Computed values

## wurtzite CdTe (P63mc), (10-10) surface, 12.1 Å film
PBEsol+D3(BJ) results
remark: doubtful: it includes the strain energy of another functional's geometry
γ_surf: 0.41 J m-2

## FeMnNi (110) (I4mm, #107), 5.2 Å film
PBEsol results
γ_surf: 2.97 J m-2

## ordered Zr0.5Ti0.5O2 (010) (P21/m, #11), 3.8 Å film
AM05 results
remark: doubtful: it includes the strain energy of another functional's geometry
γ_surf: 0.42 J m-2

## wurtzite indium antimonide (11-20), 4.5 Å film
LDA results
γ_surf: 0.43 J m-2

## tetragonal lanthanum dicarbide (001) (I4/mmm, #139), 6.5 Å film
r²SCAN results
remark: doubtful: it includes the strain energy of another functional's geometry
γ_surf: 0.85 J m-2

## Ge2PdPt (100) (Pmn21, #31), 3.6 Å film
PBEsol results
γ_surf: 1.03 J m-2

## CuPt-ordered GaP0.5As0.5 (11-20) (R3m, #160), 6.0 Å film
PET-OMAD-S (machine-learned potential) results
γ_surf: 0.72 J m-2

## cubic magnesium stannide (110), 14.3 Å film
PBEsol results
γ_surf: 0.67 J m-2